Compound  Symmetry  Case  Functional  Remark  Formation energy with the Fermi level at midgap [eV]
SrCuScSe3  P21/m  Ni on Sc's site, in the growth that favours it most  r2SCAN with HSE06 band edges  further charges may be stable  0.58
hexagonal sodium magnesium sulfide (Na$_{6}$MgS$_{4}$)  P6$_{3}$mc  substitutional lithium impurity at the magnesium site, growth conditions giving the lowest defect formation energy  r2SCAN with HSE06 band edges  -  0.22
tetragonal Ba$_{2}$MgSi$_{2}$O$_{7}$  -  substitutional aluminum impurity at the magnesium site, growth conditions giving the lowest defect formation energy  r2SCAN with HSE06 band edges  -  -1.09
orthorhombic Bi$_{2}$O$_{2}$(SeO$_{4}$)  Ccce  bismuth vacancy, host decomposition products as atomic reservoirs  r2SCAN with HSE06 band edges  further charges may be stable  1.47
BiIn3S4  Cc  In on Bi's site, in the growth that favours it most  r2SCAN+rVV10 with HSE06 band edges  -  -0.67
luzonite Ga$_{3}$AlAs$_{4}$  P$\bar{4}$3m  substitutional magnesium impurity at the gallium site, growth conditions giving the lowest defect formation energy  r2SCAN with HSE06 band edges  -  0.33
triclinic TlRe$_{3}$Se$_{4}$Cl$_{2}$  P$\bar{1}$  rhenium vacancy, 2i site at (0.28, 0.42, 0.02), under the growth conditions most favorable for the defect  r2SCAN+rVV10 with HSE06 band edges  -  2.68
PtS  P42/mmc  interstitial Li, in the growth that favours it most  r2SCAN with HSE06 band edges  -  0.49